Simulation summary

formula	space group	case	theory	remark	result
MnAlSn	Pnma	+1.6% biaxial strain in the (001) plane	PBEsol	-	energy relative to the unstrained cell 3.946 meV/atom; mean in-plane stress, positive in tension 2.594 GPa
TaSi	Cmcm, orthorhombic	-	MACE-MPA-0 (machine-learned potential)	-	lowest optical phonon at the zone centre (negative if imaginary) 97.96 cm⁻¹
ScPtPdIn	F-43m	-2.4% biaxial strain in the (111) plane	LDA	-	calculated band gap 0.00 eV
PbB2SiO6	R-3, rhombohedral	-	PBEsol	-	volume 10.4 Å³ per atom
Ni7Al	I4/mmm	+1.5% biaxial strain in the (100) plane, other dimensions held	PET-OMat-S (machine-learned potential)	-	energy relative to the unstrained cell 6.277 meV/atom; mean in-plane stress, positive in tension 5.835 GPa
Ni6In2N	Fm-3m, cubic	-	r2SCAN	without LO-TO splitting	highest zone-center phonon frequency 564 cm⁻¹
Nb2B3	Imm2, orthorhombic	cell parameters taken from W2B3	AM05	-	density of states within about 0.2 eV of the Fermi level 0.415 states/eV per atom
SrY2F8	C2/m, monoclinic	-	r2SCAN	-	volume 13.2 Å³ per atom